Computed values

[RPBE] normal Si-Si bond in the near-interface region of SiO2 on (001)-oriented Si (model 3), 1.6 Å into the Si from interface 1, total charge 0, reaction: Si-Si + H2S → Si-SH + H-Si (remark: one path at one site in one model; an end point may not be fully relaxed; the products have a lower arrangement; not checked against measurements): reaction energy (negative = exothermic) = 1.08 eV
[r2SCAN] Ge DB with Ge_2O backbonding near the GeO2/Ge(001) interface, 0.9 Å into the Ge from interface 1, total charge 0, reaction: among the atoms of Ge-H + HCl, a step that breaks Ge-H and O-H and forms Ge-Cl and H-H (remark: one path at one site in one model; the products have a lower arrangement; not checked against measurements): reaction energy (negative = exothermic) = 0.98 eV
[HISS] SiO2/Si0.5Ge0.5(001) strained to Si, Si dangling bond (backed by two Si and one Ge, a model of the Pb1 centre) near the interface, 1.0 Å into the Si0.5Ge0.5 from interface 1, total charge 0, reaction: Si• + HF → Si-F + H (remark: one path at one site in one model; the released atom ends up bonded, not free; not checked against measurements): reaction energy (negative = exothermic) = 0.31 eV
[RPBE] normal Ga-O bond in the near-interface region of Al2O3 on GaN(0001), 0.1 Å into the amorphous Al2O3 from interface 1, the Ga face, (0001), of GaN against Al2O3, total charge 0, reaction: Ga-O + H2O → Ga-OH + H-O (remark: one path at one site in one model; an end point may not be fully relaxed; not checked against measurements): reaction energy (negative = exothermic) = 0.21 eV
[HSE06] an In dangling bond (backed by two As and two O) near the interface of Al2O3 on In-terminated InAs(001), 1.0 Å into the InAs from interface 1, the upper cation-terminated (001) face of InAs against Al2O3, total charge 0, reaction: In-H → bare In + H in a nearby bond (remark: one path at one site in one model; the atom ends bonded to another, not bare; the bonds that change differ from those named; an end point may not be fully relaxed; the path dips below its start; not checked against measurements): reaction energy (negative = exothermic) = 0.14 eV
[RPBE] Si dangling bond (backed by one Ge, one O and one Si) near the interface of HfO2/SiO2 on Si0.5Ge0.5(001) strained to Si, 0.7 Å into the Si0.5Ge0.5 from interface 1, the upper (001) face of Si0.5Ge0.5 against SiO2, total charge 0, reaction: among the atoms of Si• + H2S, a step that breaks Ge-Si, Hf-S and S-H and forms Si-H and Si-S (remark: one path at one site in one model; not checked against measurements): reaction energy (negative = exothermic) = -0.06 eV
[LC-ωPBE] oxygen vacancy near the a-Al2O3/a-SiO2 interface, 6.1 Å into the amorphous SiO2 from interface 1, total charge 0, reaction: among the atoms of Si-Si + a free H atom, a step that forms Si-H (remark: one path at one site in one model; not checked against measurements): reaction energy (negative = exothermic) = -3.51 eV
[HISS] regular O atom near the interface of SiO2 on Si0.75Ge0.25(001) strained to Si, 0.3 Å into the Si0.75Ge0.25 from interface 1, total charge +1, reaction: H in a bond of the channel → H on the interface's O (remark: one path at one site in one model; not checked against measurements): reaction energy (negative = exothermic) = 0.21 eV
[HISS] nitrogen vacancy near the a-Al2O3/a-Si3N4 interface, 0.3 Å into the amorphous Si3N4 from interface 1, total charge +1, reaction: among the atoms of the N vacancy + H2, a step that breaks Si-Si, Al-O, Al-O and H-H and forms Si-H, Si-H, Al-O and Al-H (remark: one path at one site in one model; not checked against measurements): reaction energy (negative = exothermic) = -0.67 eV
[r2SCAN] a Si dangling bond (backed by two Si and one O) near the interface of Al2O3 on Si(001), 0.6 Å into the Si from interface 1, the upper (001) face of Si against Al2O3, total charge 0, reaction: among the atoms of Si-H + HCl, a step that breaks Si-H and O-H and forms Si-Cl, Al-O and H-H (remark: one path at one site in one model; the products have a lower arrangement; not checked against measurements): reaction energy (negative = exothermic) = 0.44 eV
[HSE06] an As dangling bond (backed by two Ga and one In) near the interface of Al2O3 on In0.5Ga0.5As(110), 1.1 Å into the In0.5Ga0.5As from interface 2, the lower (110) face of In0.5Ga0.5As against Al2O3, total charge -1, reaction: As-H + H in a bond of the channel → bare As + H2 (remark: one path at one site in one model; the bonds that change differ from those named; the reactants have a lower arrangement; the products have a lower arrangement; not checked against measurements): reaction energy (negative = exothermic) = -1.00 eV
[r2SCAN] normal Al-O bond in the near-interface region of Al2SiO5 on GaN(0001), 1.4 Å into the amorphous Al2SiO5 from interface 1, the Ga face, (0001), of GaN against Al2SiO5, total charge 0, reaction: among the atoms of Al-O + HF, a step that breaks O-H, O-Al, O-Al, Al-F, Al-O and Al-F and forms O-H, Al-O, Al-F and Al-O (remark: one path at one site in one model; an end point may not be fully relaxed; the path dips below its end; not checked against measurements): reaction energy (negative = exothermic) = 0.36 eV
[RPBE] ordinary bond between two C atoms close to where SiO2 meets the polar faces of 4H-SiC (interface model 4), 1.1 Å into the 4H-SiC from interface 1, the Si face, (0001), of 4H-SiC against SiO2, total charge 0, reaction: C-C + H2S → C-SH + H-C (remark: one path at one site in one model; an end point may not be fully relaxed; the path dips below its end; not checked against measurements): reaction energy (negative = exothermic) = 1.55 eV
[HSE06] As–As bonded As dangling bond with two further Ga back-bonds, close to the Al2O3-on-As-terminated GaAs(001) interface, 1.2 Å into the GaAs from interface 1, the upper As-terminated (001) face of GaAs against Al2O3, total charge 0, reaction: As-H → bare As + H in a nearby bond (remark: one path at one site in one model; the bonds that change differ from those named; an end point may not be fully relaxed; the path dips below its end; the products have a lower arrangement; not checked against measurements): reaction energy (negative = exothermic) = 0.46 eV
[HISS] V_O defect in the interface region of a-HfO2 on a-SiO2, interface model 2, 5.4 Å into the amorphous HfO2 from interface 1, total charge 0, reaction: among the atoms of the O vacancy + H2, a step that breaks Hf-H, Hf-H, Hf-H and Hf-O and forms Hf-H, Hf-H, Hf-O, Hf-H and Hf-O (remark: one path at one site in one model; not checked against measurements): reaction energy (negative = exothermic) = 0.05 eV